[r2SCAN on HSE06 geometries] bixbyite In2O3 (Ia-3), Ag on In's site, charge +1, spin 1/2, on the In site with 6 O at a mean 2.18 Å, about Ci symmetry, nucleus: Ag with 6 O at 2.04 to 2.24 Å, part of the defect and with the most spin: integrated spin magnetization in the atom's Voronoi volume = 0.300 electrons
[DFT (r2SCAN)] W2C (P-31m), Sc migration by the vacancy mechanism, on W's site, paired with a vacancy of W: Q_Bader(Sc), lowest-energy state = 1.55 e, μ(Sc) in the lowest-energy state = 0 μB, defect relaxation volume in the ground state = -0.6 Å3, shortest Sc–C interatomic distance in the most stable configuration = 2.17 Å
[RPBE ΔSCF on r2SCAN+rVV10 geometries] uncovered (111) face of CoSi2 with a terminal silicon–cobalt–silicon trilayer, surface Si atom (bonded to 3 Co and 3 Si, and to C of the adsorbate; 0.1 Å below the adsorbate-free surface's top heavy atom) beside intact adsorbed NiCp2, surface coverage 0.91 nm⁻² (remark: its lab check passed, but had no case like this; partly dissociated, with a bond stretched by over 18%): Si 2p3/2 binding energy (referenced to the Fermi level, calibrated to one measured line) = 99.36 eV, Si 2p3/2 chemical shift referenced to the substrate's own Si 2p3/2 line = -0.14 eV
[DFT (LDA)] SrHfO3 (perovskite, 8 f.u.) with In-for-Hf substitution (×2) and O vacancy (×1), unstressed, most stable arrangement identified, Pm space group, pseudo-cubic notation with a ≤ b ≤ c (remark: the same calculation in r2SCAN+rVV10 missed its lab check): soft-mode wavenumber along a = 196 1/cm, soft-mode wavenumber along b = 256 1/cm, c-axis soft-mode frequency = 222 1/cm, soft-mode share of the a-axis lattice permittivity = 0.34, relative contribution of the soft mode to the lattice dielectric constant along b = 0.10, proportion of the ionic dielectric response along c arising from the soft phonon = 0.12
[DFT (r2SCAN)] rhombohedral LAO (R-3c), Va(La)–N(O) complex, charge state +2 (remark: such values missed their lab check, which had only other elements): initial-state Al 2p BE shift vs. pristine bulk (one atom, 2.8 Å from defect center) = 0.31 eV, initial-state Al 2p BE shift vs. pristine bulk (one atom, 3.0 Å from defect center) = 0.28 eV, initial-state Al 2p core-level binding-energy shift relative to the perfect crystal (single atom 3.2 Å from the defect center, lower value of the 2 inequivalent sites at that distance) = 0.46 eV, initial-state Al 2p core-level binding energy shift relative to the pristine crystal for an atom 3.2 Å from the defect center (higher value of 2 inequivalent site types at that distance) = 0.71 eV
[DFT (r2SCAN)] non-crystalline In–Ga–Zn oxide with [In]:[Ga]:[Zn] = 1:3:2, Zn atom (bonded to 5 O; 3.57 Å from the defect) at interstitial H (charge -1; as H on metal; nearest metals Zn at 1.6 Å, Ga at 1.9 Å, Ga at 2.7 Å, Zn at 2.7 Å and Zn at 3.6 Å) (remark: such values missed their lab check; a learned potential made the glass; usually not the lowest form at this charge): nuclear quadrupole coupling constant C_Q of ⁶⁷Zn = -10.9 MHz, quadrupolar asymmetry parameter ηQ = 0.12
[ωB97M-V/SMD//B3LYP-D4] Si(NH2)(OH)2-NH2 + N(CH3)4⁺/OH⁻ reaction in water (Si–N cleavage, silicon nitride cluster model), 3 additional explicit water molecules, 1 M preassociated etchant, associative pathway (remark: this method missed its lab check): relative Gibbs energy of the post-reaction complex (25 °C, separated reactants as zero) = -56.0 kJ mol⁻¹
[RPBE on rescaled r2SCAN geometries] Al3Zr (I4/mmm), free-standing 1.08 nm thick (001) film, D023 structure, 7 atomic layers, both faces Al-terminated and cut 2.14 Å above the next Al/Zr layer (remark: this method missed its lab check on elements' work functions): work function = 4.23 eV
[LAK on r2SCAN geometries] GaN (space group P63mc) with 1.39% F occupancy of the N sites (6.1×10²⁰ F atoms per cm³), periodic charge-neutral dopants, lattice of the undoped crystal from r2SCAN, site point group m, no spin-orbit coupling (remark: not checked against measurements; another form is close in energy, and other methods may prefer it): relative conduction band velocity at EF assuming one electron per dopant (doped over undoped, with the dopant-array band-folding correction) = 0.91, conduction-band unfolding weight at the nominal Fermi energy for one electron per impurity = 89 %, fraction of conduction-band weight on fluorine at the level one electron per dopant would fill to = 0.5 %, host CB weight on the substitution site before doping (at EF for one electron per dopant) = 0.9 %
[rev-vdW-DF2//r2SCAN+rVV10] ZrF4 (β polymorph), (-111) surface, ligand transfer F* + Zn(C2H5)2 → C2H5* + ZnF(C2H5), which hands C2H5 to a top Zr atom (originally bonded to 6 F), 1.80 nm² supercell (remark: r2SCAN+rVV10 missed its lab check on barriers; a lower path may exist): activation energy from the adsorbed state = 0.51 eV, apparent activation barrier relative to the separated reactants = 0.05 eV, barrier for the reverse step, starting from the adsorbed products = 0.02 eV
[DFT-PBEsol] a single Sb adatom on Rh(110): shortest distance to an Rh atom at the most stable adsorption site = 2.65 Å, vertical distance above the outermost atom of the clean surface, at the minimum-energy site = 1.39 Å, net Bader charge at the lowest-energy adsorption site = 0.36 e, adatom local spin magnetic moment, magnitude, by Hirshfeld analysis at the energetically most favorable site = 0.00 μB
[BEEF-vdW on rev-vdW-DF2 geometries] pristine Al(111), ordered monolayer of the phosphonic acid C7H9O3P (R-PO(OH)2 → RPO3H* + ½ H2, R = benzyl), surface density 4.84 molecules per nm², 2 in each cell (remark: not checked against measurements): work function Φ of the uncoated substrate = 4.27 eV
[DD-r2SCAN] wurtzite ZnO (P63mc), Si on Zn's site next to Sn on Zn's site, in its lowest form at each charge (remark: not checked against measurements): ΔV_rel (q = +2, EF = EV) = 10.1 Å3, defect relaxation volume in charge state +2 at EF = E_CBM = 15.0 Å3, change in formation energy per unit tensile biaxial strain in the (001) plane for charge state +2 with the Fermi level at the valence band maximum = -66 meV/%, lowest slope of formation energy vs. tensile strain among defect orientations, uniaxial stress along [100], charge +2, Fermi level at the valence band maximum = -33 meV/%, formation energy change per unit tensile strain under [100] uniaxial stress, highest value over orientations, q = +2, EF at the valence band maximum = 11 meV/%
[r2SCAN on HSE06 geometries] hexagonal La2O3 (P-3m1), Hf on La's site next to Hf on La's site, charge +1, spin 1/2, about C1 symmetry (remark: this charge is never the stable one): total net spin on hafnium atoms = 0.12 electrons, total net spin on lanthanum atoms = 0.43 electrons, total net spin on oxygen atoms = 0.44 electrons
[DFT (r2SCAN)] non-crystalline In–Ga–Zn oxide with [In]:[Ga]:[Zn] = 1:3:6, H atom (neighbours Ga at 1.62 Å (which has 3 O), Zn at 1.77 Å (3 O); nearest O at 2.66 and 2.70 Å) at an O vacancy holding one H (charge +1; as H on metal; the missing O was bonded to 1 Ga and 3 Zn; nearest metals Ga at 1.7 Å, Zn at 2.0 Å, Zn at 2.1 Å, Zn at 2.6 Å and Zn at 3.4 Å) (remark: such values missed their lab check, which had only other elements; a learned potential made the glass): nuclear quadrupole coupling constant C_Q of ²H = 0.071 MHz, quadrupolar asymmetry parameter ηQ = 0.33
[hybrid DFT (HSE06)] Ga vacancy near the interface of a HfO2 layer on a GaN(0001) substrate, 6.1 Å deep in GaN from interface 1, the Ga-polar (0001) face of GaN in contact with HfO2, 4-fold N coordinated (remark: one site in one model; this method missed its lab check): isotropic 14N hyperfine splitting constant of the atom bearing the most spin density, in the 0 charge state = 12.2 MHz
[DFT-PBEsol] α-cristobalite SiO2(101) slab bearing 4.9 single silanols (≡Si-OH) per square nanometer of surface, band of the Si-O stretch of O bonded to Hf and Si (mixed with the O-C stretch of CH3 bonded to O; one mode per cell) at the reacting site after the step O-H* + Hf(OMe)4 → O-Hf(OMe)3* + MeOH, 1.6 nm² surface cell (remark: not checked against measurements; the product may have lower forms; rough, from few k-points): in-plane infrared intensity Ix + Iy per cell = 130 km/mol
[DLPNO-CCSD(T)/CBS//B3LYP-D4 plus ωB97M-V/SMD solvation] F⁻-mediated splitting of SiF3-OSi(OH)3 (SiO2 model cluster) at its Si–O bond under aqueous conditions, 1 additional explicit water molecule(s), etchant 1 mol/L, associative pathway (remark: this method missed its lab check; with so few waters the separated reactants lie too high, so the etchant seems too reactive): free energy of the pre-reaction complex with respect to the isolated reactants at 25 °C = -17.5 kJ mol⁻¹, ΔG of TS1 for Si-F bond formation at 25 °C with respect to the separate reactants = -15.1 kJ mol⁻¹, ΔG of the first intermediate (adduct) vs. separated reactants at 25 °C = -75.6 kJ mol⁻¹, Gibbs energy of the Si–O bond-forming transition state (TS2) at 25 °C measured from the reactants at infinite separation = -51.4 kJ mol⁻¹, Gibbs free energy of the second intermediate (adduct) relative to the separated reactants at 25 °C = -58.7 kJ mol⁻¹, G(TS3, Si-O breaking + H transfer) − G(separated reactants) at 25 °C = 5.4 kJ mol⁻¹
[r2SCAN+rVV10] a free-standing (101) film of 8 cation layers cut from polar orthorhombic (Pca21) Hf0.5Zr0.5O2, polar axis c, Hf and Zr in alternate planes, with 3 HF taken up on each face per 37 Å² cell (remark: not checked against measurements; it may have no barrier to the lower form; only metastable): layer-averaged bond length for cation layer 1 (layer 1 at the positive polar face) = 2.085 Å, layer-averaged bond length for cation layer 2 (layer 1 at the positive polar face) = 2.123 Å, layer-averaged bond length for cation layer 3 (layer 1 at the positive polar face) = 2.129 Å, layer-averaged bond length for cation layer 4 (layer 1 at the positive polar face) = 2.124 Å, layer-averaged bond length for cation layer 5 (layer 1 at the positive polar face) = 2.129 Å, layer-averaged bond length for cation layer 6 (layer 1 at the positive polar face) = 2.125 Å
[r2SCAN+rVV10] Al-doped, O-deficient tetragonal ZrO2 (P42/nmc) with Al on 12.5% of cation sites and compensating vacancies on 3.12% of O sites, on a (111) polar-phase template at 0% epitaxial strain, in its own energetically favored orientation, one Zr28Al4O62 quasirandom configuration (remark: the tetragonal cell is distorted, and is tetragonal only on average): volume per cation site = 33.31 Å3, σ∥ (mean in-plane stress, tensile positive) = 2.0 GPa
[PBEsol ΔSCF on HSE06 geometries] 1.5% biaxially tensile-strained SiO2/Si(001) stack, Si atom (bonded to 3 Si at 2.35 to 2.52 Å; 2.1 Å from the defect's centre; 8.6 Å into the Si from the interface) at a Si vacancy (charge 0; 7.6 Å into the Si from the interface) in a stack (remark: atoms' shifts narrowly missed their lab check; one small model of the interface; the frozen core made Si's shifts 12% too large in test molecules): Si 2p core-level shift relative to the same atom in the defect-free structure = 0.17 eV, Si 2p chemical shift due to initial-state effects, relative to the same atom in the defect-free system = 0.53 eV, final-state contribution to the Si 2p core-level shift relative to the same atom without the defect = -0.36 eV
[r2SCAN+rVV10] orthorhombic (Pca2_1) Hf0.5Zr0.5O2(001) ferroelectric capacitor with Mo(110) electrodes at zero bias, 8 cation planes thick, ordered alloy, bcc Mo strained to fit the film, abrupt single-domain model, polarization counted from cubic fluorite, with Nb in place of the metal of the electrode's first plane at its top interface, polarized away from the top interface, at the interface that the polarization points toward (remark: not checked against measurements): density of atomic contacts across the interface between film-side O and electrode-side Mo = 11.4 per nm², shortest O(film)–Mo(electrode) distance = 2.12 Å, average O(film)–Mo(electrode) bond length = 2.18 Å, density of atomic contacts across the interface between film-side Zr and electrode-side Mo = 13.9 per nm², shortest Zr(film)–Mo(electrode) distance = 2.79 Å, average Zr(film)–Mo(electrode) bond length = 3.17 Å
[B3LYP-D4/C-PCM with no outer waters] aqueous [GeF2(OH)]⁻ ion, trigonal pyramidal, S = 0: distance from the most positive H to its bonded O atom = 0.970 Å, zero-point energy (ZPE) = 40.9 kJ mol⁻¹, CN(Ge) = 3
[r2SCAN+rVV10//rev-vdW-DF2] SiH3CH3* → SiH2CH3* + H* on Br-precovered, Si-terminated tetragonal MoSi2(112) (6.5 Br/nm²), supercell area of 1.24 nm² (remark: the same calculation in rev-vdW-DF2 missed its lab check on clean surfaces' barriers; the layer has a lower arrangement that the search missed; the surface itself rearranges; the layer rearranges into a higher form than its reference, and a lower one may exist): apparent activation energy relative to the gas-phase reactant = 0.82 eV
[RPBE//rev-vdW-DF2] Al(CH3CH(CH2)CH3)2* + CuCl* → Al(CH3CH(CH2)CH3)2Cl* + Cu* on the Al/Cu-terminated (101) surface of θ-CuAl2 (remark: the saddle is only one stage's, and another may be higher; DFT didn't follow the whole path): activation energy Ea (reference: reactants adsorbed separately) = 0.07 eV
[DFT (r2SCAN)] 4H-SiC (P63mc), Mg on Si's site next to interstitial C, 4H polytype, charge -2, on the Si site with 4 C at 1.88 to 1.89 Å and the C site with 4 Si at 1.88 to 1.90 Å: Bader effective charge of an individual C atom at a distance of 3.9 Å from the defect center = -2.73 e, Si Bader charge (mean of 2 atoms, 3.9 Å from defect centre) = 2.74 e
[PBEsol (partly with r2SCAN force constants) + T-matrix and Boltzmann transport] cubic aluminum antimonide, Na(Al), 1×10²⁰ cm⁻³ of defects in the -2 charge state, neglecting phonon-carrier scattering (remark: the same calculation in r2SCAN missed its lab check on dopants that give free carriers; the defect's scattering is probably a little low; rough, as an atom is too loosely held to be harmonic): lattice thermal conductivity κL at room temperature for a boundary mean free path of 20 nm = 3.22 W/mK, lattice thermal conductivity κL at room temperature for a boundary mean free path of 100 nm = 5.59 W/mK, lattice thermal conductivity κL at room temperature for a boundary mean free path of 1000 nm = 8.23 W/mK
[RPBE on r2SCAN geometries] Sb on Ru's site in amorphous Ru50Ti50, mean over sites (remark: the same calculation in r2SCAN missed its lab check; a learned potential made the glass; some hops end in hardly any well; sites were chosen for an easy hop of the host's atom): vacancy-hop activation energy relative to Ru self-diffusion (migration barrier difference minus binding energy) = -0.63 eV
[r2SCAN+rVV10] amorphous GeS2, reaction S-S + HBr → S-Br + H-S of one molecule with one S-S bond, at one 2.06 Å bond picked as typical, with the attacked S bonded to 1 S and 1 Ge, and the leaving S to 1 S and 1 Ge at an angle of 102° to the bond, in the product (remark: a learned potential made the glass): QTAIM charge of the attacked S center = -0.22 e, AIM charge on the departing sulfur atom = -0.28 e, q_Bader(Br of the molecule) = -0.20 e, q_Bader(transferred H) = 0.04 e
[LAK on r2SCAN geometries] non-crystalline In–Ga–Zn oxide with [In]:[Ga]:[Zn] = 1:1:2, O atom (neighbours Ga at 1.88 Å (which has 4 O), Zn at 1.99 Å (4 O), Zn at 2.01 Å (4 O), Zn at 2.02 Å (4 O); 2.99 Å from the defect) at an O vacancy holding one H (charge +1; as H on metal; the missing O was bonded to 2 Ga and 1 Zn; nearest metals Ga at 1.8 Å, Zn at 2.2 Å, Ga at 2.9 Å, Zn at 3.1 Å and Zn at 3.2 Å) (remark: such values missed their lab check; a learned potential made the glass; includes a lasting rearrangement of the glass): ¹⁷O C_Q = -2.89 MHz, quadrupolar asymmetry parameter ηQ = 0.45
[DFT (r2SCAN)] non-crystalline In–Ga–Zn oxide with [In]:[Ga]:[Zn] = 1:4:1, In atom (bonded to 6 O; 2.26 Å from the defect) at an O vacancy holding one H (charge -1; as H on metal; the missing O was bonded to 1 In, 2 Ga and 1 Zn; nearest metals Ga at 1.7 Å, Zn at 2.1 Å, In at 2.3 Å, Ga at 2.6 Å and Ga at 3.4 Å) (remark: not checked against measurements; a learned potential made the glass; metals trap two of the electrons, and in HSE06 such forms are almost never as stable as charge +1; includes a lasting rearrangement of the glass; without the cell's charged background, about 0.2 eV higher per unit of positive charge; with the core hole its sign may differ): In 1s binding energy shift without final-state effects, relative to the In average in the defect-free film = 0.53 eV, change in the atom's initial-state In 1s binding energy on introducing the defect = 0.10 eV
[r2SCAN+rVV10] non-crystalline As2Se3, reaction As-As + H2 → As-H + H-As of one molecule with one As-As bond, at one 2.51 Å bond picked for a low transition state and as typical, with the attacked As bonded to 1 Se and 2 As, and the leaving As to 2 Se and 1 As at angles of 89° and 107° to the bond (remark: this method missed its lab check on reaction energies; a learned potential made the glass): ΔGr (T = 25 °C, pi = 1 bar for every gas) = 1.06 eV, ΔGr (T = 400 °C, pi = 1 bar for every gas) = 1.52 eV, ΔGr (T = 900 °C, pi = 1 bar for every gas) = 2.12 eV